Computed values

With r²SCAN+D3(BJ)-ATM, we obtain for a (110) slab of ordered SrMg$_{0.5}$Zn$_{0.5}$ [No. 225] (8.4 Å thin film) a surface energy σ of 0.61 J/m2.
With HSE06, we obtain for the (100) surface of Zr5Cu2Al [I4/mmm] (6.4 Å film) (remark: doubtful: it includes the strain energy of another functional's geometry) a surface energy σ of 1.70 J/m2.